{"formula": "W diffusion along the Σ5 (310)[001] symmetric tilt grain boundary in bcc Mo", "xc": "r²SCAN", "remark": "this method missed its lab check", "E_m of the W–vacancy complex on Mo sites, ∥ [001] [eV]": 1.57, "E_m of the W–vacancy complex on Mo sites, ∥ [1-30] [eV]": 1.72, "W interstitial/interstitialcy migration energy, [001] direction [eV]": 0.98, "W interstitial/interstitialcy migration energy, [1-30] direction [eV]": 1.38}